2H-SnS₂ (space group P3̄m1, #164), atomically thin sheet, 2 layers by r2SCAN+rVV10 → ionization potential 7.09 eV [expt.: SnS2 (P-3m1): ionisation energy = 6.54 eV]
Na₃PN₂O₆(010) surface (space group Imm2, #44), 5.2 Å film by PBEsol → ionization potential 5.07 eV
InGaSeTe (space group R3m, #160), atomically thin sheet, 1 layer by PBE+D3 (remark: doubtful) → ionization potential 5.42 eV
HgZn₄Se₃Te₂(112̄0) surface (space group R3m, #160), 6.2 Å film by PBEsol → ionization potential 5.38 eV
MgSiN₂(112̄0) surface (space group P3m1, #156), 10.8 Å film by r2SCAN → ionization potential 4.71 eV
trigonal LiNbO₃(112̄0) surface, 7.7 Å film by PBEsol → ionization potential 7.20 eV
tetragonal SiS2 (space group I-42d), (110) surface, 11.4 Å film by MS2 → ionization potential 6.96 eV
MgSb₂O₆(100) surface (space group P4₂/mnm, #136), 9.4 Å film by HSEsol → ionization potential 9.49 eV